First-principles data

| formula | symmetry | functional | result |
|---|---|---|---|
| Cs1 Li1 Np1 S3 | Cmcm | r2SCAN+rVV10 shifted to the HSE06 gap | index of refraction for a-polarized light (589 nm) 2.35; RI at 589 nm (along b) 2.12; real part of the refractive index for E ∥ c at 589 nm 2.34 |
| RbGdTe2 | R-3m | r2SCAN+rVV10 shifted to the HSE06 gap | refractive index perpendicular to the c axis at 589 nm 2.95; real part of the refractive index for E ∥ c at 589 nm 2.60 |
| FeSc7Br12 | R-3 | r2SCAN+rVV10 shifted to the HSE06 gap | refractive index perpendicular to the c axis at 589 nm 2.93; real part of the refractive index for E ∥ c at 589 nm 2.90 |
| CaICl2 | P-1 | r2SCAN+rVV10 shifted to the HSE06 gap | refractive index at 589 nm nearly normal to the ab plane 1.68; n(589 nm) at 14° from the a axis 1.79; refractive index for 589 nm light polarised at an angle of 15° to the b-axis 2.04 |
| Ba1 In1 O6 Os1 | P312 | r2SCAN shifted to the HSE06 gap | refractive index perpendicular to the c axis at 589 nm 2.03; real part of the refractive index for E ∥ c at 589 nm 2.43 |
| Ca1 Cl1 Li1 O1 | P6_3mc | r2SCAN shifted to the HSE06 gap | refractive index perpendicular to the c axis at 589 nm 1.74; real part of the refractive index for E ∥ c at 589 nm 1.69 |
| Ag1 Ba2 Cu1 Sb2 | P-6m2 | r2SCAN+rVV10 shifted to the HSE06 gap | refractive index perpendicular to the c axis at 589 nm 4.89; real part of the refractive index for E ∥ c at 589 nm 4.37 |
| AlRhF6 | R-3 | r2SCAN shifted to the HSE06 gap | refractive index perpendicular to the c axis at 589 nm 1.62; real part of the refractive index for E ∥ c at 589 nm 1.64 |